Zn<sub>2</sub>SrGe<sub>2</sub> in I4/mmm (ε<sub>biax</sub> = -1% in the (001) plane) was studied in DFT (r2SCAN), where its density of states within about 0.2 eV of the Fermi level equals 0.192 states/eV per atom, its energy relative to the unstrained cell equals 1.483 meV/atom and its mean in-plane stress, positive in tension equals -1.209 GPa.
WZrN<sub>2</sub> in R-3m was studied in DFT (PBEsol), where its density of states within about 0.2 eV of the Fermi level equals 0.452 states/eV per atom and its mean Fermi velocity equals 6.236 10⁵ m/s.
AuO<sub>2</sub> in Cmcm (under uniaxial strain of -1.6% in the [100] direction) was studied in PBE+D3(BJ), where its density of states within about 0.2 eV of the Fermi level equals 0.773 states/eV per atom, its energy relative to the unstrained cell equals 3.468 meV/atom and its uniaxial stress, positive in tension equals -5.000 GPa.
Within DFT (PBEsol), Nb<sub>4</sub>TaN<sub>5</sub> in C2/m (5 GPa) is found to have a density of states within about 0.2 eV of the Fermi level of 0.402 states/eV per atom.
NiPdPtFe in Cmmm (ε<sub>biax</sub> = +1.5% in the (001) plane) was studied in DFT (PBE), where its density of states within about 0.2 eV of the Fermi level equals 0.994 states/eV per atom, its spin polarisation near the Fermi level equals -50.14 %, its largest spin moment on one atom equals 3.053 μB, its energy relative to the unstrained cell equals 5.970 meV/atom and its mean in-plane stress, positive in tension equals 4.872 GPa.
Within DFT (PBE), AlTaTiC in P-6m2 is found to have a density of states within about 0.2 eV of the Fermi level of 0.344 states/eV per atom.
C2Si3 in Cm (-1.2% uniaxial strain along [100]) was studied in DFT (PBEsol), where its density of states within about 0.2 eV of the Fermi level equals 0.129 states/eV per atom, its energy relative to the unstrained cell equals 1.522 meV/atom and its uniaxial stress, positive in tension equals -3.450 GPa.
CuSiSb2 in P4/mmm was studied in PBE+SOC (remark: doubtful), where its density of states within about 0.2 eV of the Fermi level equals 0.490 states/eV per atom and its mean Fermi velocity equals 9.676 10⁵ m/s.
Within DFT (LDA), HgPBr in Cm (+1.5% biaxial strain in the (001) plane, other dimensions held) is found to have a density of states within about 0.2 eV of the Fermi level of 0.129 states/eV per atom, an energy relative to the unstrained cell of 5.098 meV/atom and a mean in-plane stress, positive in tension of 2.177 GPa.
Pd<sub>3</sub>Pt<sub>2</sub>Fe<sub>3</sub> in P-4m2 (at the lattice parameters of Fe<sub>3</sub>Pt<sub>2</sub>Ni<sub>3</sub>) was studied in DFT (LDA), where its density of states within about 0.2 eV of the Fermi level equals 1.006 states/eV per atom, its spin polarisation near the Fermi level equals -30.45 % and its largest spin moment on one atom equals 2.710 μB.
B2 NiAl in Pm-3m was studied in DFT (r2SCAN), where its density of states within about 0.2 eV of the Fermi level equals 0.414 states/eV per atom and its mean Fermi velocity equals 7.053 10⁵ m/s.
Within DFT (PBEsol), PtIrSi<sub>4</sub> in P4/mmm is found to have a density of states within about 0.2 eV of the Fermi level of 0.205 states/eV per atom.
Within DFT (r2SCAN), MoNb in R-3m is found to have a density of states within about 0.2 eV of the Fermi level of 0.829 states/eV per atom, a mean Fermi velocity of 6.115 10⁵ m/s and an energy relative to the Cmm2 structure of 338.1 meV/atom.
GeSi2C2Sn in P3m1 was studied in rSCAN, where its density of states within about 0.2 eV of the Fermi level equals 0.110 states/eV per atom.
Bi<sub>2</sub>Cd<sub>3</sub> in Pn-3m was studied in DFT (PBE) (remark: doubtful), where its density of states within about 0.2 eV of the Fermi level equals 0.367 states/eV per atom.
Within DFT (PBE), Cu<sub>4</sub>ScY<sub>3</sub> in Im-3m ((111)-plane biaxial strain: +1%, cell clamped out of plane) is found to have a density of states within about 0.2 eV of the Fermi level of 0.670 states/eV per atom, an energy relative to the unstrained cell of 2.162 meV/atom and a mean in-plane stress, positive in tension of 1.653 GPa.